r2SCAN run on cubic Al3BP4 (P-43m) finished: low-frequency dielectric constant = 10.1
PBEsol run on wurtzite AsB (remark: doubtful) finished: low-frequency dielectric constant = 9.8
PBE run on MgCdZn2O4 (Amm2) (remark: doubtful) finished: low-frequency dielectric constant = 9.6
PBEsol run on tetragonal BrClLi2 (P4/mmm) (remark: doubtful) finished: low-frequency dielectric constant = 18.8
PBEsol run on alpha-quartz O2Si finished: low-frequency dielectric constant = 4.6; vs observed: static permittivity = 4.5 (hexagonal, at 1 MHz)
PBEsol run on rhombohedral LiNaNb2O6 (R3) finished: low-frequency dielectric constant = 40.3
PBE run on AgAlTe2 (I-42d) (remark: doubtful) finished: low-frequency dielectric constant = 10.9
PBE run on monoclinic CdSSeTe2Zn3 (Cm) (remark: doubtful) finished: low-frequency dielectric constant = 12.0
PBEsol run on AlAs finished: low-frequency dielectric constant = 11.5; vs observed: static permittivity = 10.1 (zincblende, 300 K)
PBEsol run on rhombohedral AlGa3H12 (R-3m) finished: low-frequency dielectric constant = 17.4
PBEsol run on tetragonal As4CdMgSi2 (I-4) (remark: doubtful) finished: low-frequency dielectric constant = 14.0
LDA run on corundum (Al2O3) finished: low-frequency dielectric constant = 9.7; vs observed: static permittivity = 9.7 (α)
PBEsol run on monoclinic Al4As2PSb (Pm) (remark: doubtful) finished: low-frequency dielectric constant = 12.0
PBE run on zinc-blende BP (F-43m) finished: low-frequency dielectric constant = 9.2; vs observed: static permittivity = 11 (zincblende, 300 K)
LDA run on monoclinic Ba4Cl7I (Pm) finished: low-frequency dielectric constant = 9.8
PBE run on rhombohedral GaInO3 (R3c) finished: low-frequency dielectric constant = 16.2
r2SCAN+D3(BJ)-ATM run on Cu3NbSe2S2 (Cmm2) finished: low-frequency dielectric constant = 7.0
PBEsol run on SeZn (remark: doubtful) finished: low-frequency dielectric constant = 10.3; vs observed: static permittivity = 9.1 (unclamped)
PBEsol run on monoclinic NbO4Y finished: low-frequency dielectric constant = 20.6
PBE run on Cs3KAg2Bi2 (Pm) (remark: doubtful) finished: low-frequency dielectric constant = 14.1
PBE run on cubic Al4CdO8Zn (F-43m) finished: low-frequency dielectric constant = 9.8
PBE run on FLi finished: low-frequency dielectric constant = 11.1; vs observed: static permittivity = 9.27 (NaCl structure)
PBEsol run on rhombohedral AlGaS3 (R-3) finished: low-frequency dielectric constant = 19.5
PBEsol run on monoclinic AlGaO3 (Pm) finished: low-frequency dielectric constant = 16.1